Simulation summary

1. Li₂Ba₂ZrSe₃S₂ (space group C2/m, No. 12): optB88-vdW (remark: doubtful: it includes the strain energy of another functional's geometry) energy of mixing from Li2Ba2ZrS5 and Li2Ba2ZrSe5 in the C2/m structure 15.04 meV/atom